Crystal; System; Functional; Remark; a_iso(²⁷Al) [MHz]; ²⁷Al dipolar hyperfine coupling b (A∥ = a_iso + 2b) [MHz]
alpha-aluminum oxide; Hg_Al center, charge +1, spin 1, about C3 symmetry, nucleus: Al with 6 O at 1.83 to 2.03 Å, 2.82 Å from the atom with the most spin; DD-PBE0 on HSE06 geometries; the isotropic part lacks core polarization; -5.79; 0.23
aluminum nitride (AlN); Cd_Al center, charge +1, spin 1, about C1 symmetry, nucleus: Al with 4 N at 1.87 to 1.91 Å, 1.91 Å from the atom with the most spin; r2SCAN on HSE06 geometries; the isotropic part lacks core polarization; -10.0; 0.35